DFT results

Calculations on Rb2Cu2ThTe4 in C2/m, no. 12 with r2SCAN+rVV10 yield a nearest neighbours (Cu–Te) of 2.63 Å, a nearest neighbours (Th–Te) of 3.11 Å and a nearest neighbours (Rb–Te) of 3.58 Å.
With DFT (r2SCAN), we obtain for Sr5Ca4Mg in P4/mmm, no. 123 a nearest neighbours (Sr–Mg) of 3.61 Å and a nearest neighbours (Sr–Ca) of 4.11 Å.
With DFT (r2SCAN), we obtain for SrPt2Sb2 in C2/m, no. 12 a nearest neighbours (Pt–Sb) of 2.66 Å and a nearest neighbours (Sr–Sb) of 3.37 Å.
Calculations on double perovskite Cs2CuSbCl6 with r2SCAN+rVV10 yield a nearest neighbours (Cu–Cl) of 2.49 Å, a nearest neighbours (Sb–Cl) of 2.67 Å and a nearest neighbours (Cs–Cl) of 3.65 Å.
Calculations on C11H10F2O2 in P-1, no. 2 with r2SCAN+rVV10 yield a nearest neighbours (H–O) of 1.02 Å, a nearest neighbours (C–H) of 1.08 Å, a nearest neighbours (C–O) of 1.24 Å, a nearest neighbours (C–F) of 1.34 Å and a nearest neighbours (C–C) of 1.35 Å.
With DFT (r2SCAN), we obtain for Rh2PtCu in R3m a nearest neighbours (Rh–Cu) of 2.61 Å, a nearest neighbours (Pt–Cu) of 2.65 Å and a nearest neighbours (Rh–Rh) of 2.65 Å.
With r2SCAN+U, we obtain for Cu7V6O19 in P-1, no. 2 a nearest neighbours (V–O) of 1.66 Å and a nearest neighbours (Cu–O) of 1.99 Å.
With DFT (r2SCAN), we obtain for SrAg2In2 in I4/mmm, no. 139 a nearest neighbours (Ag–In) of 2.77 Å and a nearest neighbours (Sr–Ag) of 3.62 Å.
With DFT (r2SCAN), we obtain for La4SnGeO in Cmcm a nearest neighbours (La–O) of 2.42 Å, a nearest neighbours (La–Ge) of 3.16 Å and a nearest neighbours (La–Sn) of 3.32 Å.
Calculations on MnCoRhGa in F-43m, no. 216 with DFT (r2SCAN) yield a nearest neighbours (Co–Ga) of 2.56 Å, a nearest neighbours (Mn–Co) of 2.56 Å and a nearest neighbours (Mn–Rh) of 2.56 Å.
With DFT (r2SCAN), we obtain for ThAs8O18 in C2/c a nearest neighbours (As–O) of 1.66 Å and a nearest neighbours (Th–O) of 2.38 Å.
With DFT (r2SCAN), we obtain for ScPd in Pnma, no. 62 a nearest neighbours (Sc–Pd) of 2.69 Å.
Calculations on La3RhC4 in C2/m, no. 12 with DFT (r2SCAN) yield a nearest neighbours (C–C) of 1.32 Å, a nearest neighbours (Rh–C) of 1.98 Å and a nearest neighbours (La–C) of 2.59 Å.
Calculations on K3Np2VSe6 in C2/m with r2SCAN+rVV10 yield a nearest neighbours (V–Se) of 2.74 Å, a nearest neighbours (Np–Se) of 2.89 Å and a nearest neighbours (K–Se) of 3.23 Å.
Calculations on Eu2CdZnGe2 in P3m1, no. 156 with DFT (r2SCAN) yield a nearest neighbours (Zn–Ge) of 2.62 Å, a nearest neighbours (Cd–Ge) of 2.64 Å and a nearest neighbours (Eu–Ge) of 3.15 Å.
Calculations on Sr3Pd20P6 in Fm-3m with DFT (r2SCAN) yield a nearest neighbours (Pd–P) of 2.40 Å and a nearest neighbours (Sr–Pd) of 2.94 Å.